First-principles data

| crystal | space group | measured | theory | remark | result |
|---|---|---|---|---|---|
| trigonal Ta₂C (0001) contact to cubic K₂SiF₆ (111) | - | - | r²SCAN+rVV10 with HSE06 band edges | this method failed a lab check: a barrier's change between two metals on one substrate | electron barrier 4.74 eV; hole barrier 5.46 eV |
| orthorhombic BaGeO₃ (001) on monoclinic SrBi₂O₄ (100) | - | - | r²SCAN+rVV10 with HSE06 band edges | - | valence offset (film less substrate) -1.24 eV; conduction offset (film less substrate) 0.729 eV |
| P63/mmc AgCoO2(0001) on Fd-3m C(111) | - | - | r²SCAN+rVV10 | - | shortest distance across 2.07 Å |
| Ni (001)/Li₂SiO₃ (100) stack | - | - | r²SCAN+rVV10 with HSE06 band edges | - | electron barrier 2.90 eV |
| monoclinic ScTaO₄ (010) on tetragonal BaWO₄ (101) | - | - | r²SCAN+rVV10 with HSE06 band edges | - | valence offset (film less substrate) 0.00474 eV; conduction offset (film less substrate) -0.419 eV |
| rhombohedral Ga₂O₃ (01-12) on tetragonal BaSe₃ (001), lattice match 2 | - | - | r²SCAN+rVV10 with HSE06 band edges | - | valence offset (film less substrate) -2.05 eV; conduction offset (film less substrate) 0.727 eV |
| GaSb/AlSb heterojunction on InAs₀.₉₃₇₅Sb₀.₀₆₂₅(110) | - | the interface of GaSb with AlSb: conduction band offset 0.487 eV (AlSb's edge is the higher, 300 K), valence band offset 0.4 eV (GaSb's edge is the higher, 300 K) | HSE06 + spin-orbit coupling | - | electron barrier from the first layer into the second 0.442 eV; hole barrier from the first layer into the second 0.427 eV; theoretical first layer's gap 0.576 eV; theoretical second layer's gap 1.44 eV |
| MoSi₂ on top of Si (001) | - | MoSi2 on Si: Schottky barrier for electrons 0.57 eV (n-type Si), Schottky barrier for holes 0.55 eV (p-type) | r²SCAN with HSE06 band edges | this method failed a lab check: a barrier's change between two nitrides or other such compounds on Si or Ge | electron barrier 0.634 eV; hole barrier 0.485 eV |
| orthorhombic CaBr₂ (010) on rock-salt MgO (100) | - | - | r²SCAN+rVV10 with HSE06 band edges | - | valence offset (film less substrate) -1.76 eV; conduction offset (film less substrate) -2.57 eV |
| Zn0.875Mg0.125O/Mg0.25Cd0.25Zn0.5O heterojunction on Zn0.875Mg0.125O(0001) | - | - | HSE06 + spin-orbit coupling | this method failed a lab check: barrier for holes | hole barrier from the first layer into the second 0.0545 eV |
| tetragonal Cu₂CdGeSe₄ (001) on tetragonal HfO₂ (001) | - | - | r²SCAN+rVV10 with HSE06 band edges | - | valence offset (film less substrate) 4.32 eV; conduction offset (film less substrate) -1.15 eV |
| Nb2 Ni2 Si3 | No. 63 | - | DFT-r2SCAN | the crystal is unstable | energy given off on taking up solid Cu 0.31 eV per Cu atom |
| Fm-3m SrS(100) on F-43m GaAs(110) | - | - | r²SCAN+rVV10 | - | work of separation 0.340 J/m²; shortest distance across 2.38 Å; interface dipole -1.21 eV |
| I-42d CuBSe2(101) on F-43m AlP(110) | - | - | r²SCAN+rVV10 | - | work of separation 1.26 J/m²; shortest distance across 2.16 Å; interface dipole -0.147 eV |
| tetragonal MnAl (201)/cubic InSb (110) stack | - | - | r²SCAN+rVV10 | this method failed a lab check: work of separation | work of separation 1.41 J/m² |
| Al1 Li2 Pt1 | No. 216 | - | DFT-r2SCAN | - | bulk modulus 92 GPa |